crystal; case; method; average Bader charge on the bonded Cu neighbours prior to recoil [e]; average Bader charge on the bonded H neighbours prior to recoil [e]
clean Cu(111) surface after addition of 6.1 H/nm²; recoil ejection of CuH from the surface, kick along the outward normal to the group CuH as a whole with ligands that it shared with its neighbours, which has 9 Cu-Cu, 1 Cu-H and 2 H-Cu bonds to the surface and whose Cu lies 0.94 Å below the highest atom, 0.66 nm² cell at 0 K; DFT-r2SCAN; 0.05; -0.27